DFT results

rev-vdW-DF2 gives the dissociation of adsorbed BBr into adsorbed B and Br on W(110) a length of the breaking B-Br bond in the transition state of 2.32 Å, a ν_imag of the transition state (magnitude, slab frozen) of 94 cm^-1, a net Bader charge of the adsorbate at the transition state of -0.94 e and a ZPE correction to the forward barrier of -0.01 eV.